Compound	Space group	Case	Functional	Remark	Result	lab value
Ag8Se	I4/mmm	-	DFT (r2SCAN)	-	mean atomic volume 18 Å³/atom	-
As2 Se1 Te2	R$\bar{3}$m	Ge replacing Se	the study of a defect (r²SCAN+rVV10, against HSE06's band edges)	-	ΔE$_{f}$ of the defect at midgap under optimal growth conditions for its formation 1.45 eV	-
Cd2 Cu1 In1 Se4	I$\bar{4}$2m	-	r²SCAN, harmonic	-	min ω$_{opt}$(Γ) (r2SCAN, < 0 if imaginary) 49 1/cm; highest Γ-point phonon frequency without LO-TO splitting (r2SCAN) 199 1/cm; lowest cell-doubling phonon frequency (r2SCAN, negative if imaginary) 35 1/cm; largest imaginary phonon frequency (r2SCAN, given as negative, 0 if none) 0 1/cm; r²SCAN maximum phonon frequency ω$_{max}$ 211 1/cm; average phonon frequency (r2SCAN) 128 1/cm	-
Ba2 Se4 Si1	P2$_{1}$/m	-	r²SCAN+rVV10	-	E$_{f}$ -1.7 eV per atom	-
Cl6 Li1 Mo1 Rb2	Fm$\bar{3}$m	double counting: following, kelvin: 600	r²SCAN+DMFT at 600 K, paramagnetic	-	largest persistent on-site moment along one axis in the paramagnetic DMFT solution 2.80 Bohr magnetons; maximum instantaneous local moment along a single axis (DMFT) 2.98 Bohr magnetons	-
Li2FePd3	Cmmm	-	DFT (r2SCAN)	-	E$_{f}$ -0.3 eV per atom	-
KAlTe2	I4/mcm	(110) surface	the study of adsorption in HSE06+D4 (starting from r²SCAN's structures)	at this coverage	H* adsorption energy ΔE$_{ads}$ (hybrid DFT, HSE06+D4) 1.46 eV	-
Hf1 Pd6 Sn1	P4/mmm	-	BEEF-vdW	-	net magnetic moment μ 0.0 μ_B/atom	-
Hf1 Na1 O6 Sb1 Sr1	F$\bar{4}$3m	(110) surface plane	DFT (r2SCAN)	-	ionization energy 6.7 eV	-
Al14 Ca11 O32	C2	(021) surface plane	DFT (r2SCAN)	-	surface energy per unit area 1.2 J/m^2	-
Bi1 Sb1 Se3	R3m	-	HSE06+D3	-	net magnetic moment μ 0.0 μ_B/atom	-
Co1 Ge4 Ni3	Pm	(10$\bar{1}$) surface plane, no spin	DFT (PBEsol)	-	surface energy per unit area 1.7 J/m^2	-
Al3 C1 Zr3	Fd$\bar{3}$m	compare: mixture	BEEF-vdW against the same mixture relaxed again	-	E(compound) − E(competing-phase mixture) in BEEF-vdW 64 meV per atom	-
Au8 Ga1 K4	C2/m	(10$\bar{1}$) surface plane	DFT (r2SCAN)	-	workfunction 2.9 eV	-
K2 O2 Zn1	Ibam	-	DFT (r2SCAN)	-	E$_{f}$ -1.5 eV per atom	-
In4As3P	Pmm2	-	DD-RSH-CAM with spin-orbit coupling	-	calculated band-gap energy 0.6 eV	-
Mn2VGe	F-43m	transition: Curie	r²SCAN disordered spins	-	mean-field T$_{C}$ from the disordered local moment (DLM) state 1214 K	-
Bi16 Ca16 Cr1 Mg7	P1	-	r²SCAN+rVV10	-	net magnetic moment μ 0.0 μ_B/atom	-
2H-strontium nickelate	-	-	r²SCAN+U+rVV10	-	mean atomic volume 12 Å³/atom	-
CuGe2As3	Cc	(11-1) surface	r²SCAN+rVV10	-	surface energy per unit area 0.9 J/m^2	-
Ag2MgSiS4	Pc	(032) surface	r²SCAN+rVV10	perhaps lowered by a distortion	surface energy per unit area 0.5 J/m^2	-
TiNb2B4	Immm	-	DFT (r2SCAN)	-	ρ$_{calc}$ 6.45 g/cc; decomposition energy ΔE$_{d}$ (compound minus competing phases) 18 meV per atom; cohesive energy of the solid 6.99 eV per atom; N(E$_{F}$) 0.18 per eV per atom	-
MnCl2	P-3m1	-	DFT (r2SCAN)	-	ρ$_{calc}$ 2.92 g/cc; decomposition energy ΔE$_{d}$ (compound minus competing phases) -418 meV per atom; cohesive energy of the solid 3.56 eV per atom	MnCl2 (R-3m): cohesive energy = 3.5 eV per atom (heats of formation); MnCl2 (scacchite, R-3m): density = 2.977 g/cm³ (given as specific gravity)
GdTaO4	P2/c	-	DFT (r2SCAN)	-	ρ$_{calc}$ 8.81 g/cc; decomposition energy ΔE$_{d}$ (compound minus competing phases) -62 meV per atom; cohesive energy of the solid 7.38 eV per atom	-